4H-SiC [P63mc], N on C's site next to O on C's site, 4H polytype, charge -1, C1 symmetry
functional: r2SCAN
average O–Si bond length over 2 bonds to the defect O: 1.654 Å
average N–Si bond length over 3 bonds to the defect N: 1.770 Å
net μ<sub>spin</sub>: 0 μB